Formula, Space group, Case, Method, Remark, Result
Na5CuO2Te, P4/mmm, +2.4% shear strain between [100] and [001], DFT (r2SCAN), doubtful: the cell may not be fully relaxed, mean electron mass 0.62 electron masses
monoclinic AgZnGaS3, Cm, (001) in-plane biaxial strain of +1%, PET-OMAD-S (machine-learned potential), -, volume 21 Å³ per atom
trigonal FeC6Ge2N6, P-3, -, DD-RSH-CAM, doubtful: the cell's symmetry or starting geometry may have kept it from a lower structure, calculated band gap 6.4 eV
rhombohedral CaPbTl2Se2Br2, R3m, -, rev-vdW-DF2, -, volume 32 Å³ per atom